Simulation summary

RPBE on rescaled r²SCAN geometries run on NiSi (Pnma, #62), Pt_Ni + H_i defect complex, MnP prototype, 96-site supercell, pair distance 2.16 Å, no common host neighbour, H coordinated by 2 Ni (remark: not checked against measurements) finished: binding energy (positive if they attract) = -0.155 eV
r²SCAN+rVV10 run on one Pt atom on free-standing pristine monolayer 1H-WSe2, at 4% biaxial tension (remark: this method missed its lab check) finished: binding energy (at its deepest site, against the free atom, positive if bound) = 3.21 eV, energy relative to bulk Pt (at its deepest site) = 2.90 eV
PBEsol on rescaled r²SCAN geometries run on Co (Fm-3m, #225), Ti_Co + O_i defect complex, cell with 108 lattice sites, defect–defect distance 1.83 Å, 3 bridging host atoms, O 3-fold coordinated to Co (remark: not checked against measurements) finished: binding energy (positive if they attract) = -0.083 eV
r²SCAN+rVV10 run on one Bi atom on suspended single-layer 1H-MoTe2 with one O substituting for Te on the upper side (remark: this method missed its lab check) finished: binding energy (at its deepest site, against the free atom, positive if bound) = 0.59 eV, energy relative to the free atom (at the transition state for passing through) = 2.64 eV, energy relative to bulk Bi (at its deepest site) = 1.96 eV, energy relative to bulk Bi (at the transition state for passing through) = 5.18 eV, energy relative to an adatom on the pristine sheet (at its deepest site) = -0.21 eV, energy relative to an adatom on the pristine sheet (at the transition state for passing through) = 3.01 eV
RPBE on rescaled r²SCAN geometries run on Mo (Im-3m), Si-F pair (Si on Mo's site and F off-centre on a vacant Mo site), 108-site supercell, 3.34 Å apart, on lattice sites 2.73 Å apart, sharing 1 host neighbour, F beside 5 Mo (remark: the same calculation in r2SCAN missed its lab check on indium's pairs in Cu and Ag; may include binding to the vacancy beside F) finished: binding energy (positive if they attract) = 0.103 eV
PBEsol on rescaled r²SCAN geometries run on Cu (Fm-3m, #225), Al_Cu–Co_Cu defect pair, periodic simulation cell of 108 sites (remark: the same calculation in r2SCAN missed its lab check on indium's pairs in Cu and Ag) finished: binding energy (of the most stable configuration found, positive if they attract) = 0.142 eV
r2SCAN run on RuAl (Pm-3m, #221), C-O interstitial pair, CsCl structure type, 108 lattice sites, pair separation 3.07 Å, no common host nearest neighbours, C with 2 Al and 4 Ru nearest neighbours, O with 2 Al and 2 Ru (remark: not checked against measurements) finished: binding energy (positive if they attract) = -0.276 eV
RPBE on r²SCAN+rVV10 geometries run on single Sc atom on suspended graphene with a hexavacancy (one C6 ring missing) whose 6 rim atoms are each saturated with one F (remark: the same calculation in r2SCAN+rVV10 missed its lab check; a lower state that displaces an atom of the sheet isn't counted) finished: binding energy (at its deepest site, against the free atom, positive if bound) = 1.57 eV, energy relative to an adatom on the pristine sheet (at its deepest site) = -0.71 eV
PBEsol on rescaled r²SCAN geometries run on Ru (P63/mmc, #194), W_Ru + O_i defect complex, cell with 96 lattice sites, defect–defect distance 3.14 Å, 2 bridging host atoms, O 4-fold coordinated to Ru (remark: not checked against measurements; the interaction reaches far, so further shells and periodic images may matter) finished: binding energy (positive if they attract) = -0.055 eV
RPBE on r²SCAN+rVV10 geometries run on one Li atom on free-standing single-layer trigonal-prismatic (1H) MoS2 with one top-face S vacancy, at 6% biaxial tensile strain (remark: the same calculation in r2SCAN+rVV10 missed its lab check) finished: binding energy (at its deepest site, against the free atom, positive if bound) = 2.87 eV, energy relative to the free atom (at the transition state for passing through) = -0.39 eV, energy relative to an adatom on the pristine sheet (at its deepest site) = -0.63 eV, energy relative to an adatom on the pristine sheet (at the transition state for passing through) = 1.85 eV
RPBE-D3(0) on r²SCAN+rVV10 geometries run on one O atom on free-standing monolayer h-BN with a divacancy (remark: barely checked against measurements) finished: binding energy (at its deepest site, against the free atom, positive if bound) = 8.40 eV, energy relative to ½ O2 (at its deepest site) = -5.51 eV, energy relative to an adatom on the pristine sheet (at its deepest site) = -6.79 eV
RPBE on rev-vdW-DF2 geometries run on one Ta atom on free-standing monolayer 1H-NbS2 with one S vacancy in the upper face (remark: the same calculation in r2SCAN+rVV10 missed its lab check; at its deepest site the atom has taken the place of one Nb, which it pushed off) finished: binding energy (at its deepest site, against the free atom, positive if bound) = 6.54 eV, energy relative to an adatom on the pristine sheet (at its deepest site) = 0.44 eV
RPBE-D3(0) on r²SCAN+rVV10 geometries run on 1H-WSe2 monolayer (free-standing) with two nearest-possible Se vacancies on opposite faces, plus one H atom (remark: barely checked against measurements) finished: binding energy (at its deepest site, against the free atom, positive if bound) = 2.35 eV, energy relative to ½ H2 (at its deepest site) = -0.06 eV
RPBE on r²SCAN+rVV10 geometries run on lone scandium atom on a free-standing one-layer 1H-MoTe2 membrane with one vacant Te column (two Te atoms missing) (remark: the same calculation in r2SCAN+rVV10 missed its lab check; at its deepest site the atom has taken the place of one Mo, which it pushed off) finished: binding energy (at its deepest site, against the free atom, positive if bound) = 3.81 eV, energy relative to an adatom on the pristine sheet (at its deepest site) = -2.62 eV
rev-vdW-DF2 on r²SCAN+rVV10 geometries run on one Si atom on a suspended h-BN monolayer with a six-atom vacancy formed by removing one ring (remark: barely checked against measurements) finished: binding energy (at its deepest site, against the free atom, positive if bound) = 6.65 eV, energy relative to an adatom on the pristine sheet (at its deepest site) = -5.88 eV
r²SCAN+rVV10 run on Sr single atom + V_Se(top) + V_Se(bottom), nearest pair, in free-standing 1T-PtSe2 monolayer (remark: this method missed its lab check) finished: binding energy (at its deepest site, against the free atom, positive if bound) = 5.09 eV, energy relative to the free atom (at the transition state for passing through) = -3.47 eV, energy relative to bulk Sr (at its deepest site) = -3.11 eV, energy relative to bulk Sr (at the transition state for passing through) = -1.50 eV, energy relative to an adatom on the pristine sheet (at its deepest site) = -2.31 eV, energy relative to an adatom on the pristine sheet (at the transition state for passing through) = -0.69 eV